First-principles data

1. gas-phase reaction GaHF2 → GaF2 + H: a collision-limit estimate on ωB97M(2)//PBE0-D3(BJ) (remark: not checked against measurements) log10 of an upper bound on the high-pressure rate constant in s⁻¹ (200 °C) -20.3, log10 of an upper bound on the high-pressure rate constant in s⁻¹ (300 °C) -13.8, log10 of an upper bound on the high-pressure rate constant in s⁻¹ (400 °C) -9.3
2. the gas-phase reaction PtBr2 → PtBr + Br: a collision-limit estimate on PBE0-D3(BJ) (remark: not checked against measurements; spin-orbit coupling is treated only roughly) log10 of an upper bound on the high-pressure rate constant in s⁻¹ (200 °C) -15.9, log10 of an upper bound on the high-pressure rate constant in s⁻¹ (300 °C) -10.1, log10 of an upper bound on the high-pressure rate constant in s⁻¹ (400 °C) -6.1
3. gas-phase reaction GaH3(C2H4) → GaH3 + C2H4: a collision-limit estimate on ωB97M-V//PBE0-D3(BJ) (remark: not checked against measurements; a ligand is only loosely held; at the collision or kT/h limit) log10 of an upper bound on the high-pressure rate constant in s⁻¹ (400 °C) 13.1
4. the gas-phase reaction IrCp(cod) → IrCp + cod, cod: 1,5-cyclooctadiene: a collision-limit estimate on ωB97M(2)//PBE0-D3(BJ) (remark: not checked against measurements) log10 of an upper bound on the high-pressure rate constant in s⁻¹ (200 °C) -38.3, log10 of an upper bound on the high-pressure rate constant in s⁻¹ (300 °C) -28.0, log10 of an upper bound on the high-pressure rate constant in s⁻¹ (400 °C) -20.8